First-principles data

Compound, Case, Theory, Result
the product complex of the gas-phase ligand exchange Cu(acac)2 + SiH2Cl2 → CuH(acac) + SiHCl2OC(CH3)(CHC(CH3)(O)), doublet; acac: acetylacetonate, ωB97X-D3(BJ), relative entropy at 298 K and 1 bar (vs. separated reactants) -181.5 J/(mol K); length of the additional Cu-Si bond between the two reactants 2.39 Å; Mayer bond order of the additional Cu–Si bond between the two reactants 0.54; length of the additional Cu-H bond between the two reactants 1.68 Å; Mayer bond order of the additional Cu–H bond between the two reactants 0.40; Hirshfeld charge of the first reactant fragment 0.38 e
product complex of the gas-phase reaction HfCpCl3 + SiH(OSiH3)3 → HfHCpCl2 + SiCl(OSiH3)3, singlet; second reactant: a molecular model of a hydride; surface modeled: silica, ωB97X-D3(BJ), relative entropy at 298 K and 1 bar (vs. separated reactants) -221.6 J/(mol K); length of the additional Hf-O bond between the two reactants 2.30 Å; Mayer bond order of the additional Hf–O bond between the two reactants 0.29; Hirshfeld charge of the first reactant fragment 0.03 e
reactant complex of the gas-phase ligand exchange MoH2Cp2 + Zn(C2H5)2 → MoH(C2H5)Cp2 + ZnH(C2H5), singlet, ωB97X-D3(BJ), relative entropy at 298 K and 1 bar (vs. separated reactants) -189.8 J/(mol K); length of the additional Mo-Zn bond between the two reactants 3.00 Å; Mayer bond order of the additional Mo–Zn bond between the two reactants 0.24; length of the additional H-Zn bond between the two reactants 2.06 Å; Mayer bond order of the additional H–Zn bond between the two reactants 0.14; Hirshfeld charge of the first reactant fragment 0.25 e
initial complex formed between TiF₄ and HCOOH in the gas phase before protolytic cleavage to Ti(HCOO)F₃ and HF, singlet, ωB97X-D3(BJ), relative entropy at 298 K and 1 bar (vs. separated reactants) -150.5 J/(mol K); Hirshfeld charge of the first reactant fragment -0.17 e
reactant complex of the gas-phase ligand exchange SiH3N(CH3)2 + AlH(CH3)2 → SiH4 + Al(N(CH3)2)(CH3)2, singlet, ωB97X-D3(BJ), relative entropy at 298 K and 1 bar (vs. separated reactants) -197.0 J/(mol K); Hirshfeld charge of the first reactant fragment 0.28 e
complex formed between Al(CH₃)₃ and CH₃ prior to the gas-phase abstraction yielding Al(CH₂)(CH₃)₂ and CH₄, doublet, ωB97X-D3(BJ), relative entropy at 298 K and 1 bar (vs. separated reactants) -124.6 J/(mol K); length of the additional Al-C bond between the two reactants 2.50 Å; Mayer bond order of the additional Al–C bond between the two reactants 0.35; Hirshfeld charge of the first reactant fragment -0.17 e; Nα − Nβ on the first reactant fragment 0.17
gas-phase complex formed between WO₂Cl₂ and NH₃ prior to the addition step that gives W(NH₂O)(OH)Cl₂, singlet, ωB97X-D3(BJ), relative entropy at 298 K and 1 bar (vs. separated reactants) -144.2 J/(mol K); length of the additional W-N bond between the two reactants 2.27 Å; Mayer bond order of the additional W–N bond between the two reactants 0.45; Hirshfeld charge of the first reactant fragment -0.32 e
initial complex formed between Ga(C₂H₅)₃ and CH₃OH in the gas phase before protolytic cleavage to Ga(C₂H₅)₂(CH₃O) and C₂H₆, singlet, ωB97X-D3(BJ), relative entropy at 298 K and 1 bar (vs. separated reactants) -157.1 J/(mol K); Hirshfeld charge of the first reactant fragment -0.22 e
prereaction adduct in the vapor-phase silylation ScCl₃ + Si₂H₆ → Sc(SiH₃)Cl₂ + SiH₃Cl, singlet, ωB97X-D3(BJ), relative entropy at 298 K and 1 bar (vs. separated reactants) -139.7 J/(mol K); length of the additional Sc-H bond between the two reactants 2.05 Å; Mayer bond order of the additional Sc–H bond between the two reactants 0.25; Hirshfeld charge of the first reactant fragment -0.17 e
exit-channel complex of the gas-phase AlH(CH₃)₂ + Si₂Cl₆ → AlH(SiCl₃)(CH₃) + SiCl₃CH₃ silylation, singlet, ωB97X-D3(BJ), relative entropy at 298 K and 1 bar (vs. separated reactants) -167.6 J/(mol K); length of the additional Al-Cl bond between the two reactants 2.50 Å; Mayer bond order of the additional Al–Cl bond between the two reactants 0.37; Hirshfeld charge of the first reactant fragment -0.02 e
intermediate of the gas-phase silylation RhCp(CO)2 + SiH4 → Rh(SiH3)(CO)2 + CpH, "singlet, whose only reacting bonds are the old Rh-C and the new Rh-Si", ωB97X-D3(BJ), relative entropy at 298 K and 1 bar (vs. separated reactants) -139.3 J/(mol K); length of the additional Rh-H bond between the two reactants 1.57 Å; Mayer bond order of the additional Rh–H bond between the two reactants 0.80; Hirshfeld charge of the first reactant fragment 0.13 e
reactant complex of the gas-phase reaction Ru(dmbd)(CO)2 + Si(NH2)4 → RuH(NHSi(NH2)3)(dmbd)(CO)2, "singlet; second reactant: a molecular model of an amino group; surface modeled: silicon nitride; dmbd: 2,3-dimethylbutadiene", ωB97X-D3(BJ), relative entropy at 298 K and 1 bar (vs. separated reactants) -188.8 J/(mol K); Hirshfeld charge of the first reactant fragment -0.15 e
association complex formed by MoOCl₃ and Al(CH₃)₃ in the gas phase before they exchange ligands to yield MoO(CH₃)Cl₂ and Al(CH₃)₂Cl, doublet, ωB97X-D3(BJ), relative entropy at 298 K and 1 bar (vs. separated reactants) -206.9 J/(mol K); length of the additional O-Al bond between the two reactants 1.92 Å; Mayer bond order of the additional O–Al bond between the two reactants 0.53; Hirshfeld charge of the first reactant fragment -0.12 e; Nα − Nβ on the first reactant fragment 0.98
gas-phase complex formed between WO₂Cl₂ and BH₃ prior to the addition step that gives WH(O)(BH₂O)Cl₂, singlet, ωB97X-D3(BJ), relative entropy at 298 K and 1 bar (vs. separated reactants) -127.8 J/(mol K); Hirshfeld charge of the first reactant fragment 0.30 e
product adduct in the gas-phase ligand-exchange reaction of Rh(CH₂CHCH₂)₃ with Si₂H₆ to give RhH(CH₂CHCH₂)₂ and CH₂CHCH₂SiH₂SiH₃, singlet, ωB97X-D3(BJ), relative entropy at 298 K and 1 bar (vs. separated reactants) -172.3 J/(mol K); Hirshfeld charge of the first reactant fragment 0.06 e
reactant complex of the gas-phase ligand exchange Rh(CH2CHCHCH2)Cp + Al(CH3)3 → Rh(CH2CHCHCH2)(CH3) + Al(CH3)2Cp, singlet, ωB97X-D3(BJ), relative entropy at 298 K and 1 bar (vs. separated reactants) -188.4 J/(mol K); length of the additional Rh-Al bond between the two reactants 2.84 Å; Mayer bond order of the additional Rh–Al bond between the two reactants 0.14; Hirshfeld charge of the first reactant fragment 0.34 e